Calculated properties

bare TiN(100), reaction [C2H2N3]* + Mo(CO)6 → [C2H2N3]Mo(CO)5* + CO at a full inhibitor layer of 1,2,4-triazole (bound by triazole → C2H2N3* + ½ H2; 5.6 per nm²), less one molecule per cell,, 1.78 nm² cell
functional: rev-vdW-DF2//r²SCAN+rVV10
remark: not checked against measurements; from a constrained structure, not a true saddle
apparent activation energy relative to the separated reactants: 0.74 eV
reaction barrier from the adsorbed state: 1.41 eV

amorphous HfO2 with 6.7 F per nm², reaction MoO2Cl2 → MoO2Cl* + Cl* (with one of the surface's O pulled off it and onto the Mo in the product's settled form), 1.19 nm² cell
functional: r²SCAN+rVV10
remark: this method missed its lab check on barriers; one patch of a glass that a learned potential made; the slab has a lower form
apparent activation energy relative to the separated reactants: -0.94 eV

pristine Ru(0001), reaction NiCp2 → C10H9Ni* + H* (by C-H scission; NiCp2 = bis(cyclopentadienyl)nickel) at a full inhibitor layer of (dimethylamino)trimethylsilane (bound by SiMe3(NMe2) → SiC5H14N* + ½ H2; 1.9 per nm²), 1.57 nm² supercell
functional: optB88-vdW//r²SCAN+rVV10
remark: not checked against measurements; the inhibitors move aside, over an unknown barrier; the top may be a constrained point on the way into the layer
apparent activation energy relative to the separated reactants: -0.09 eV
transition-state energy difference between the inhibited and uninhibited surfaces (inhibited − uninhibited, each at its best site): 3.14 eV